1. polar orthorhombic (Pca21) Hf0.5Zr0.5O2 with Sr on 3.12% of the cation sites and compensating vacancies on 1.56% of the O sites, (111) film at -2% biaxial strain, one quasi-random Zr16Hf15SrO63 cell, single domain, axis 1 the long one and 3 along the polarization as counted from fluorite: r2SCAN+rVV10 (remark: not checked against measurements) piezoelectric constant d33,f of a clamped film (along its normal) -4.08 pm/V
2. polar orthorhombic (Pca21) ZrO2 with Ti on 12.5% of the cation sites, (001) film at -2% biaxial strain, one quasi-random Zr28Ti4O64 cell, single domain, axis 1 the long one and 3 along the polarization as counted from fluorite: LDA (remark: not checked against measurements) piezoelectric constant d33,f of a clamped film (along its normal) -2.85 pm/V